Simulation summary

PBEsol gives platinum tin silicide (Pt2SnSi) in Pmc21 a density of states within about 0.2 eV of the Fermi energy of 0.246 states/eV per atom.
PBE predicts that beta-iron monoboride in Pnma (NSP calculation) has a density of states within about 0.2 eV of the Fermi energy of 1.256 states/eV per atom.
r2SCAN gives CaF2-type nickel disilicide (-1% uniaxial deformation along [001]) a density of states within about 0.2 eV of the Fermi energy of 0.271 states/eV per atom, an average band velocity magnitude at E_F of 6.638 10⁵ m/s, an E(ε) − E(0) of 0.340 meV atom⁻¹ and a uniaxial stress (tension positive) of -0.896 GPa.
WC gives tantalum tungsten molybdenum nitride (TaWMo2N4) in P3m1 (-1.5% uniaxial deformation along [0001]) a density of states within about 0.2 eV of the Fermi energy of 0.346 states/eV per atom.
r2SCAN predicts that FePdB in Ima2 has a density of states within about 0.2 eV of the Fermi energy of 0.402 states/eV per atom, a spin polarization near E_F of -51.92 % and a maximum atom-resolved spin moment of 2.697 μB.
LDA predicts that niobium sulfide (Nb2S5) in I4/mmm (P = 2 GPa) has a density of states within about 0.2 eV of the Fermi energy of 0.429 states/eV per atom.
PBEsol gives intermetallic Ni4GaAl3 in P4/mmm a density of states within about 0.2 eV of the Fermi energy of 0.416 states/eV per atom.
WC predicts that NbW3Mo2 in Amm2 (+0.75% uniaxial strain along [010]) has a density of states within about 0.2 eV of the Fermi energy of 0.452 states/eV per atom.
revPBE predicts that cesium platinum gold oxide (Cs2PtAuO6) in Fm-3m (keeping the Cs2PtAuF6 lattice) has a density of states within about 0.2 eV of the Fermi energy of 1.525 states/eV per atom.
LDA predicts that yttrium manganese carbide (YMnC) in P4/nmm has a density of states within about 0.2 eV of the Fermi energy of 0.936 states/eV per atom.
PBE gives Sr2NbSnO6 in P4/mmm a density of states within about 0.2 eV of the Fermi energy of 0.132 states/eV per atom.
r2SCAN gives WAlN2 in P3m1 (+3% biaxial strain in the (0001) plane, other dimensions held) a density of states within about 0.2 eV of the Fermi energy of 0.719 states/eV per atom and an average band velocity magnitude at E_F of 2.240 10⁵ m/s.
PW91 gives ZrPt in Pm-3m a density of states within about 0.2 eV of the Fermi energy of 1.026 states/eV per atom and an average band velocity magnitude at E_F of 5.492 10⁵ m/s.
PBE gives 1T-iron dichloride (initially octahedrally coordinated, 1T) a density of states within about 0.2 eV of the Fermi energy of 0.854 states/eV per atom, an average band velocity magnitude at E_F of 1.374 10⁵ m/s, a spin polarization near E_F of -100 % and a maximum atom-resolved spin moment of 3.409 μB. Experimentally, FeCl2 (hexagonal, R-3m) has an ordered moment of 4.4 μB (for Fe, neutron diffraction).
PBEsol gives Ta2NbMoC4 in C2/m (+0.75% biaxial strain in the (100) plane) a density of states within about 0.2 eV of the Fermi energy of 0.316 states/eV per atom, an E(ε) − E(0) of 1.955 meV atom⁻¹ and an average in-plane normal stress (+ tensile, − compressive) of 4.448 GPa.
PBE predicts that silver bismuth diselenide in P4/mmm has a density of states within about 0.2 eV of the Fermi energy of 0.274 states/eV per atom.